[r2SCAN ΔSCF on r2SCAN+rVV10 geometries] Mo(110) with half a monolayer of O adsorbed at three-fold hollows in a (2×1) pattern, O atom (bonded to C) of intact adsorbed tricarbonyl(1,3-cyclohexadiene)ruthenium, adsorption density 0.89 nm⁻² (remark: not checked against measurements; at best metastable, as a reacted form is lower): core-level O 1s binding-energy shift (relative to O bonded to C in gaseous Ru(chd)(CO)3, after adding the adsorbate-free surface's work function) = -1.15 eV, initial-state part of the O 1s shift (relative to O bonded to C in gaseous Ru(chd)(CO)3, after adding the adsorbate-free surface's work function) = 0.95 eV, final-state (screening) part of the O 1s shift (relative to O bonded to C in gaseous Ru(chd)(CO)3, after adding the adsorbate-free surface's work function) = -2.10 eV
[HSE06 ΔSCF on r2SCAN+rVV10 geometries] Al2O3(0001) (α phase, clean surface), C atom (bonded to 4 F) of intact adsorbed CF4, adsorption density 0.73 nm⁻² (remark: not checked against measurements; less sure, as electrons probably drifted into a level that the hole pulls down): ΔEB(C 1s) relative to C bound to 4 F in CF4(g) = -0.13 eV
[scalar-relativistic CCSD(T)] Ne + Ge system (two neutral atoms in free space), energy: CM frame, scattering: classical, potential: repulsive part, state: lowest found (remark: not checked against measurements; less sure, as one determinant describes the pair poorly): σm at 300 eV = 1.63 Å², σm at 1000 eV = 0.768 Å², σm at 3000 eV = 0.348 Å²
[scalar-relativistic MP2] an isolated pair of neutral Li and Na atoms, lowest electronic state found, relative to the separate atoms (remark: not checked against measurements): V(r = 0.05 Å) = 6910.2 eV, V(r = 0.07 Å) = 4445.6 eV, V(r = 0.1 Å) = 2685.2 eV, V(r = 0.125 Å) = 1902.6 eV, V(r = 0.15 Å) = 1403.9 eV, V(r = 0.2 Å) = 830.0 eV
[r²SCAN] amorphous InGaZnO4 (cooled at 270 K/ps), Zn atom (bonded to 5 O; 3.55 Å from the defect) at interstitial H (charge +1; as a hydroxyl; nearest metals Ga at 2.3 Å, In at 2.5 Å, Ga at 2.5 Å, Zn at 2.6 Å and Ga at 2.7 Å) (remark: such values missed their lab check; a learned potential made the glass; the sign means little, as η is near 1): ⁶⁷Zn quadrupole coupling C_Q (eQV_zz/h) = -18.8 MHz, EFG tensor asymmetry = 0.99
[r2SCAN+rVV10] GaN(0001), with OH on three in four of the top Ga atoms and H2O on the rest, after adsorbing 5.7 HF per nm², 1.05 nm² cell (remark: a rebuilt layer, which a real surface needn't reach; from a provisional projection; the polar slab has an unscreened field; the starting surface has a lower form): ⟨ICOHP⟩ of H–N bonds, added H bound to 1 N = -9.25 eV, mean hydrogen–nitrogen bond order (ICOBI) for added hydrogen bound to 1 N = 0.82
[scalar-relativistic Hartree-Fock] F + Xe system (two neutral atoms in free space), state: lowest found, energy reference: free atoms (remark: not checked against measurements): V(r = 1.8 Å) = 2.905 eV, V(r = 2 Å) = 1.752 eV, V(r = 2.2 Å) = 1.080 eV
[CCSD(T)//ωB97X-D3(BJ)] reaction CH3(g) + e⁻ → CH2⁺(g) + H⁻(g) + e⁻ (remark: not checked against measurements): thermochemical threshold at 0 K = 14.32 eV
[HSE06] polar orthorhombic (Pca21) HfO2 with La on 3.12% of the cation sites, Sc on 3.12% of the cation sites and compensating vacancies on 1.56% of the O sites, stress-free, one quasi-random Hf30LaScO63 cell (remark: not checked against measurements): lattice parameter a = 5.255 Å, lattice parameter b = 5.042 Å, c-axis lattice parameter = 5.085 Å
[HISS] beta-silicon nitride, antimony-for-silicon substitution, net spin moment: 1 μB for charge 0, 0 μB for charge -1, metastable defect configuration for charge 0 (remark: it has rearranged away from the named sites; one charge is never the lowest (negative U); this method missed its lab check): trap level Et − Ev (1-/0) = 2.26 eV, trap depth Ec − Et (1-/0) = 4.36 eV
[PBEsol on HSE06 geometries] anatase titanium dioxide [I4_1/amd], copper-for-titanium substitution, charge -1, spin 1, about D2d symmetry, nucleus: Ti with 6 O at 1.90 to 2.01 Å, 3.01 Å from the atom with the most spin, mean of 4 alike: atomic spin population (Voronoi partitioning) = 0.000 electrons
[optB86b-vdW on r2SCAN geometries] TaSi2 [P6222], dissolved Mn, rich limits set by the pure elements or spontaneous vacancies, ignoring other compounds (remark: the same calculation in r2SCAN missed its lab check; this route is in doubt): Q (V_Ta mechanism, equilibrium, Ta-rich, from the most stable site) = 9.26 eV, Q (V_Ta mechanism, equilibrium, Si-rich, from the most stable site) = 7.06 eV
[RPBE] single Cu adatom at an A-type step on Cu(111) with Ru in every other edge site (remark: the same calculation in r2SCAN+rVV10 missed its lab check on metal adatoms; the added element's arrangement is assumed): adatom adsorption energy at the lower step edge, referenced to the isolated atom (negative if bound) = -2.997 eV
[LDA] Be/Si co-substituted wurtzite GaN with cation-site fractions of 8.33% Be and 8.33% Si, fully relaxed, single Ga40Be4Si4N48 SQS (remark: not checked against measurements): kt² = 1.2 %
[rev-vdW-DF2] O-transfer step from adsorbed HCOO to the Ru(10-11) surface, HCOO* → HCO* + O* (remark: not checked against measurements): energy change of the surface reaction, each species adsorbed on its own = -0.68 eV
[detailed balance with unit sticking on optB88-vdW//rev-vdW-DF2] cyclo[CH2CH2CH2CH2CHCH]* on N/Ti-terminated TiN(100) (remark: the same calculation in rev-vdW-DF2 missed its lab check on binding energies): lg(k_des/s⁻¹) at T = 200 °C = 8.4, lg(k_des/s⁻¹) at T = 300 °C = 9.7, lg(k_des/s⁻¹) at T = 400 °C = 10.6
[HSE06] polar orthorhombic (Pca21) HfO2 with Ba on 9.38% of the cation sites and compensating vacancies on 4.69% of the O sites, stress-free, one quasi-random Hf29Ba3O61 cell (remark: not checked against measurements; a more distorted form of the stress-free polar phase is lower): bulk modulus (Voigt–Reuss–Hill average) = 150 GPa, G_VRH = 86 GPa
[r2SCAN+rVV10] adsorbed atomic Cl on (2×1) Si(100) in which every dimer has one OH at one end and one H at the other, the OH ends all on the same side of the row, 0.85/nm² coverage (remark: a bond of the surface opens; some Bader basins are ill defined): Bader charge on the adsorbate (net, positive for electron loss) = -0.79 e
[r²SCAN] interstitial O in a stack of amorphous Al2O3 between W(110) electrodes with 6.2 more O per nm², 3.3 angstrom beneath interface no. 1 within the electrode, 8.8×10¹³ per square centimetre (remark: one site in one model; not checked against measurements): formation energy at the Fermi energy of the electrode, using the O2 molecule as the chemical potential reference = 0.38 eV
[CCSD(T)//ωB97X-D3(BJ)] gas-phase dissociative electron attachment e⁻ + SiMe(OEt) → Si(OEt) + CH3⁻ (remark: not checked against measurements): thermochemical threshold at 0 K = 3.08 eV
[ωB97M-V//ωB97X-D3(BJ)] RhHF2 → RhF2 + H (gas phase) (remark: not checked against measurements): D_0 = 1.99 eV
[ωB97X-D3(BJ)] gaseous ZnF⁻, singlet, anion of: zinc monofluoride: zero-point energy EZP = 0.024 eV, ωe = 391 cm^-1
[ωB97M-V//ωB97X-D3(BJ)] the gas-phase dissociative electron attachment e⁻ + CuHCl → CuCl⁻ + H (remark: not checked against measurements): thermochemical threshold at 0 K = 0.19 eV
[PBE0-D3(BJ)] gas-phase reaction SiI → Si + I: ΔH_diss(298 K) of the bond = 305.8 kJ/mol, reaction entropy at 298 K and 1 bar = 95 J/(mol K)